Computed values

## MoO$_2$F$_2$(ads) → MoO$_2$F(ads) + F(ads) on Mo(110) at a B precoverage of 23.2 nm⁻², supercell area of 1.12 nm²
r2SCAN+rVV10//rev-vdW-DF2 results
remark: the same calculation in rev-vdW-DF2 missed its lab check on clean surfaces' barriers; the barrier may be far too high, as the path may not begin at the reactant's lowest pose; the barrier may be far too high, as the top wasn't joined to the reactant; no saddle, as the path falls straight to the products
forward barrier on the proposed reaction coordinate, measured from the adsorbed reactant: 0.36 eV
apparent barrier along the proposed path, referenced to the gas-phase reactant: -1.62 eV

## reaction Ru(C6H6)(chd)* → Ru(C6H6)* + chd* on Al-terminated RuAl(100) precovered with 1.9 CH3CH(CH2)CH3 per nm², 1.61 nm² cell, chd: 1,3-cyclohexadiene
r2SCAN+rVV10//rev-vdW-DF2 results
remark: the same calculation in rev-vdW-DF2 missed its lab check on clean surfaces' barriers; no saddle, and the path may rise further
forward barrier on the proposed reaction coordinate, measured from the adsorbed reactant: 3.13 eV
apparent barrier along the proposed path, referenced to the gas-phase reactant: 2.47 eV